DFT results

r²SCAN gives the B_i defect in HoNi2Al5 intermetallic (#71) (remark: 4f moments left out) an interstitial boron binding energy of -1.40 eV, a volume change on inserting one B atom of 5.3 Å3 and a change in total cell magnetisation on addition of one boron atom of 0.00 Bohr magnetons. r²SCAN predicts that the (001) surface of strontium iridium tantalum oxide Sr2IrTaO6 (#12) has a γ_surf of 1.68 J m⁻². r²SCAN gives the (131) surface of Fe5Co intermetallic (#65) a vacuum work function of 4.93 eV. r²SCAN predicts that nickel trifluoride (NiF3) (#148) has a magnetic moment of 0.25 Bohr magnetons per atom. the RPA on the rivals' mixture (on r²SCAN's orbitals) gives KZnScTe3 (Cmcm) a RPA energy relative to competing phases of 21 meV/atom. r²SCAN+rVV10 gives Ag8CoS8Sn3Te4 (#42) a D_calc of 5.50 g cm⁻³, an E_compound − E_competing phases of 111 meV/atom, a cohesive energy of the solid of 3.33 eV atom⁻¹ and a density of states at the Fermi level of 0.21 per eV per atom. r²SCAN, harmonic gives Mg2RuGa intermetallic (#225) a r2SCAN wavenumber of the lowest Γ-point optical phonon (negative when imaginary) of 98 1/cm, a highest Γ-point phonon frequency without LO-TO splitting (r2SCAN) of 303 1/cm, a lowest cell-doubling phonon frequency (r2SCAN, negative if imaginary) of -59 1/cm, a wavenumber of the largest imaginary mode at the r²SCAN level (written as negative, 0 if absent) of -59 1/cm and a maximum phonon wavenumber at the r2SCAN level of 325 1/cm. r²SCAN gives CaHg3 (P63/mmc) a D_calc of 10.85 g cm⁻³, an E_compound − E_competing phases of -26 meV/atom, a cohesive energy of the solid of 1.30 eV atom⁻¹ and a density of states at the Fermi level of 0.41 per eV per atom. r²SCAN+rVV10 predicts that Ga2MgSe2Te2 (120) (#5) has a γ_surf of 0.57 J m⁻². r²SCAN gives Ca7Ce8Re8InH48 (F-43m) (remark: the magnetic order is undecided) a highest magnetic moment on any atom of 0.97 Bohr magnetons, a magnetization of 0.07 T and a ferromagnetic stabilization energy relative to the lowest competing magnetic order of -3 meV per magnetic atom. r²SCAN+U gives CoRh2O4 (Fd-3m) a G-modulus of 61 GPa and a Young's modulus (Y) of 167 GPa. r²SCAN+rVV10 gives the (100) surface of dysprosium aluminate (DyAlO3) (#62) (remark: about 0.4 eV less on a face of like energy; 4f levels left out) a semilocal EA of 0.85 eV and a semi-local DFT ionization potential (IP) of 7.21 eV.